Computed values

According to r2SCAN meta-GGA, PdSbTe [P2_13] (substrate: InSb(001)) has an in-plane strain for the best simple epitaxial match to (001)-oriented InSb of 0.8 % and a smallest commensurate supercell area on InSb(001) with strain ≤ 2% of 43 Å².